Computed values

TASK run on V_Si near the interface of SiO2 on a strain-relaxed Si0.5Ge0.5(001) substrate, 0.8 Å into the Si0.5Ge0.5 from interface 2, at a site bonded to 1 Ge + 2 O + 1 Si (remark: one site in one model; the defect moves or rebonds away from this site; the same calculation in HSE06 missed its lab check) finished: transition level above valence band of Si0.5Ge0.5 (0/-1) = 0.06 eV, transition level above valence band of Si0.5Ge0.5 (-1/-2) = 0.58 eV